Calculated properties

formula  space group  case  method  remark  result
CaZnSi  #194  -  r2SCAN with spin–orbit coupling  The undoped crystal's own electrons and holes change the coefficient by 10 μV/K or more up to 10²⁰ per cm³ at 300 K, up to 10²⁰ at 600 K and up to 10²⁰ at 900 K, and the second set's often at heavier doping and lower temperature too. Those values, of which some even have their sign reversed, hang on the overlap, and on giving electrons and holes the same relaxation time. r2SCAN can close a real gap. HSE06 gives these bands no gap  undoped Seebeck coefficient (300 K) -20 μV/K; undoped Seebeck coefficient (600 K) -26 μV/K; undoped Seebeck coefficient (900 K) -25 μV/K
AgReO4  I41/a  holes  r2SCAN with spin–orbit coupling  The holes are so heavy that they may hop rather than move in bands, which the calculation assumes  Seebeck coefficient at 600 K (doping 1e+18 per cm³) 843 μV/K; Seebeck coefficient at 600 K (doping 1e+19 per cm³) 645 μV/K; Seebeck coefficient at 600 K (doping 1e+20 per cm³) 446 μV/K; Seebeck coefficient at 600 K (doping 1e+21 per cm³) 247 μV/K